crystal	space group	case	functional	remark	result	observed
YMgCo	P-62m	-	DFT (r2SCAN)	-	ΘCW 68 K	-
ScInTe3	Cmc21	V_Sc	hybrid DFT (HSE06)	further charges may be stable	ε(-1/+1) − Ev 0.43 eV; Ec − ε(-1/+1) 0.73 eV	-
GeO2 (germanium oxide)	I-4m2	evaluated at temperature T = 600 K	DFT (r2SCAN)	-	phonon thermal conductivity along the a axis 3.1 W/(m·K); b-direction phonon thermal conductivity kph 3.1 W/(m·K); c-axis lattice thermal conductivity 7.3 W/(m·K)	-
Pd2AuZn3	P4/mmm	197Au Mössbauer spectroscopy	DFT (r2SCAN)	-	quadrupole splitting (QS) at the Au site 0.82 mm/s; main component Vzz of the EFG tensor at Au 7.76 ×10²¹ V/m²; electric field gradient asymmetry η at the gold nucleus 0.00	-
Mg2IrAg	P4/mmm	193Ir Mössbauer spectroscopy	DFT (r2SCAN)	-	quadrupole splitting (QS) at the Ir site 2.43 mm/s; main component Vzz of the EFG tensor at Ir 15.8 ×10²¹ V/m²; electric field gradient asymmetry η at the iridium nucleus 0.00	-
titanium dioxide (110) (rutile type)/copper(001) interface	-	-	r2SCAN+rVV10	this method failed a lab check: a work of adhesion's change between two substrates	interfacial cleavage energy 1.12 J/m^2; adhesion energy Wad (capped at twice the metal's surface energy) 1.12 J/m^2; wetting angle θ 116 deg	-
MnInBr3	Pnma	-	r2SCAN + spin-orbit coupling	-	magnetocrystalline anisotropy K 0.010 MJ/m³; MAE 0.0089 meV per magnetic atom	-
La3MnAlS7	P63	-	r2SCAN + spin-orbit coupling	-	magnetocrystalline anisotropy K -0.078 MJ/m³; MAE -0.13 meV per magnetic atom	-
Mg2HfO4	C2/m	Al_Hf, optimal growth conditions for forming the defect	r2SCAN with HSE06 band edges	further charges may be stable	midgap formation energy 1.00 eV	-
WMo3Se2S6	P3m1	-	r2SCAN+rVV10 and r2SCAN	-	hole Fröhlich coupling constant 0.017; h⁺ polaron binding energy 0.67 meV; hole polaron effective mass 0.92 mₑ	-
BeZnSi2As4	I-4	-	DFT (r2SCAN)	-	hole polaron effective mass 0.40 mₑ	-
PbBi2Te4/bismuth telluride vdW heterojunction	-	-	HSE06 with a spin-orbit shift	-	computed energy gap of the bottom layer 0.439 eV; computed energy gap of the top layer 0.449 eV	-
tetragonal AIS	-	based on the r2SCAN crystal structure	G0W0 and the Wannier-Mott model, for the lowest exciton, which may be dark or indirect	with the binding by the Wannier–Mott model	computed optical gap E_opt 1.68 eV	band gap 1.87 eV (chalcopyrite, direct)
V2FeRu3	P4/mmm	-	r2SCAN + spin-orbit coupling	-	iron orbital moment m_orb for S ∥ c 0.063 Bohr magnetons; orbital moment μL of Fe for spins parallel to the a axis 0.063 Bohr magnetons	-
CsSrFeF6	Imma	-	r2SCAN + spin-orbit coupling	-	Fe orbital moment for magnetization along the b axis 0.011 Bohr magnetons; iron orbital moment m_orb for S ∥ c 0.011 Bohr magnetons	-
MnSnS2	R-3m	-	r2SCAN + spin-orbit coupling	-	magnetocrystalline anisotropy K -0.14 MJ/m³; MAE -0.077 meV per magnetic atom	-
Ra2BiF8	Imm2	-	r2SCAN shifted to the HSE06 gap	-	computed E_onset − Eg 0.12 eV; direct-transition absorption onset at α = 10 × 10⁴ cm⁻¹ 1.58 eV; coefficient of direct absorption for 589 nm light 0.00 per μm; ideal solar conversion efficiency of a 0.5 micron thick PV cell without phonon-assisted absorption 10.3 %	-
EuAuAl	Pnma	197Au Mössbauer spectroscopy	DFT (r2SCAN)	-	quadrupole splitting (QS) at the Au site 2.46 mm/s; main component Vzz of the EFG tensor at Au 23.0 ×10²¹ V/m²; electric field gradient asymmetry η at the gold nucleus 0.25	-
tungsten disulfide (0001) (P63/mmc)/gallium nitride (111)A (F-43m) interface	-	-	r2SCAN+rVV10	-	work of separation (WoS) 0.66 J/m^2; minimum atom–atom distance between film and substrate 2.65 angstrom; dipole potential step across the interface 0.26 eV	-
Ag6CrSiO8	I41/amd	at 300 K	DFT (r2SCAN)	-	median mean free path of heat-carrying phonons 9.9 nm	-
CoMnTe	Cmcm	-	r2SCAN + spin-orbit coupling	-	orbital moment μL of Mn for spins parallel to the a axis 0.030 Bohr magnetons; orbital moment μL of Te for spins parallel to the a axis 0.030 Bohr magnetons; Co orbital moment for magnetization along the b axis 0.039 Bohr magnetons; Mn orbital moment for magnetization along the b axis 0.025 Bohr magnetons; Te orbital moment for magnetization along the b axis 0.033 Bohr magnetons	-
Sr2P	P-3m1	-	r2SCAN+rVV10	-	total magnetic moment per atom 0.00 μB/atom	-
Tl2Cu2GeTe4	Fmm2	-	r2SCAN+rVV10	-	electric field gradient asymmetry η at the copper nucleus 0.07	-
Ba3SrBi2O9	P-3m1	hole carriers	HSE06 + spin-orbit coupling	-	thermoelectric power at 900 K and a carrier density of 1e+18 cm⁻³ 862 μV/K; thermoelectric power at 900 K and a carrier density of 1e+19 cm⁻³ 671 μV/K; thermoelectric power at 900 K and a carrier density of 1e+20 cm⁻³ 473 μV/K; thermoelectric power at 900 K and a carrier density of 1e+21 cm⁻³ 275 μV/K	-